crystal & case & theory & remark & initial-state part of the Cu 2p3/2 shift (relative to Cu bonded to 2 O and 2 C in gaseous Cu(hfac)(vtms)) [eV] \\
\hline
(101) surface of α-cristobalite SiO2 with a single-silanol density of 4.9 nm⁻² & Cu atom (in C5H7CuO2; bonded to 2 O, and to O of the surface) of the adsorbed product of the step O-H* + Cu(acac)2 → O-Cu(acac)* + Hacac, adsorption density 0.61 nm⁻² & r2SCAN ΔSCF on r2SCAN+rVV10 geometries & not checked against measurements; the product may have lower forms; about the mean of a spin-split line; less sure for a transition metal in a compound & 1.42 \\